First-principles data

DFT (r2SCAN) gives Ca8PdSn2 in C2/m a lightness (L*) of 75, a CIE 1976 a* coordinate of 1, a b* value of 2 and a CIELAB chroma C* of 2. DFT (r2SCAN) predicts that Pt3AgB in Imm2 has a ρλ product along the least favorable axis of 20.3 ×10⁻¹⁶ Ω m². DFT (r2SCAN) gives the Ti-Rh compound Ti$_5$Rh in P4/mmm a stiffness matrix element C$_{11}$ of 234 GPa, a stiffness matrix element C$_{12}$ of 76.0 GPa, a stiffness matrix element C$_{13}$ of 105 GPa, a stiffness matrix element C$_{33}$ of 146 GPa, a stiffness matrix element C$_{44}$ of 74.1 GPa and a stiffness matrix element C$_{66}$ of 48.2 GPa. DFT (r2SCAN) predicts that La2IrCu in P21/m has a ρλ product along the least favorable axis of 20.2 ×10⁻¹⁶ Ω m². DFT (r2SCAN) predicts that BaCuGaF$_6$ (barium copper gallium fluoride) in C2 has a mean atomic volume of 16 A^3/atom. DFT (r2SCAN) gives YPtAs in P63/mmc an average QTAIM charge of Y of 1.85 e, an average QTAIM charge of Pt of -1.19 e and an average QTAIM charge of As of -0.66 e. DFT (r2SCAN) predicts that ZrTiPdAg in P4mm has a closest Ti–Ag contact distance of 2.77 Å and a closest Zr–Pd contact distance of 2.79 Å. DFT (r2SCAN) gives RuNb$_3$S$_6$ (ruthenium niobium sulfide) in P6$_3$22 a mean atomic volume of 17 A^3/atom. r²SCAN+rVV10 predicts that Cl$_4$Cs$_2$OSe in Cmcm has a formation energy from the elements of -1.5 eV atom⁻¹. r²SCAN+rVV10 predicts that LaAgBr$_4$ (lanthanum silver bromide) in C2/m has an energy above hull (E$_{hull}$) of 100 meV per atom, an atomisation energy per atom of 3.80 eV atom⁻¹ and a ρ$_{calc}$ of 4.88 g cm⁻³. hybrid DFT (HSE06) gives Cs$_2$UTa$_3$O$_{12}$ (cesium uranium tantalum oxide) in R-3m a max. abs. magnetic moment per O atom (within atomic spheres) of 0.12 Bohr magnetons. DFT (r2SCAN) gives BaAl2O(BO3)2 in R32 an average Bader volume per Ba atom of 24.1 Å³, an average Bader volume per Al atom of 3.6 Å³, an average Bader volume per B atom of 1.6 Å³ and an average Bader volume per O atom of 18.4 Å³. r²SCAN+rVV10 shifted to the HSE06 gap predicts that PtC$_4$N$_2$H$_{16}$Cl$_6$ in Immm has a RI (long-wavelength limit) of 1.71, an electronic dielectric constant of 2.91, a refractive index at 589 nm of 1.75, a static electronic birefringence of 0.019, a birefringence Δn at 589 nm of 0.026 and a ν$_d$ of 22. DFT (r2SCAN) predicts that Ba2CeCu2S5 in C2/m, #12 has an E(VB) − E(VB−1) of 0.00 eV. DFT (r2SCAN) predicts that Hf3V4Fe2 in P-1 has a bare plasma frequency ω$_{pl}$ of 2.52 eV, a root mean square (RMS) electron velocity on the Fermi surface of 2.38 ×10⁵ m/s, a ρλ of 21.5 ×10⁻¹⁶ Ω m², a plasma frequency along the direction where it is lowest of 2.18 eV, a maximum Drude plasma frequency of 2.78 eV and a product of bulk resistivity and mean free path (ρ$_{0λ}$) along the optimal axis of 17.6 ×10⁻¹⁶ Ω m². r²SCAN+rVV10 predicts that C$_2$H$_5$O$_5$P in P2$_1$2$_1$2$_1$ has an average QTAIM charge of C of 0.50 e, an average QTAIM charge of H of 0.46 e, an average QTAIM charge of P of 3.67 e and an average QTAIM charge of O of -1.39 e.